1. CpMo(CO)2(allyl)/H₂ thermal ALD process for Mo on Mo(111), doses: 10 Pa for 2 s then 100 Pa for 10 s, with 5 s purges: a mean-field microkinetic model on rev-vdW-DF2 (worse than guessing on published processes) (remark: this model missed its lab check; the precursor already loosens a ligand as it lands; the model has no sink for the precursor's carbon, so any that stays limits growth; no growth of Mo, with solid C favoured; that may be false, as this functional puts deposition too far uphill) net Mo growth per cycle (100 °C) 0.00 atoms/nm²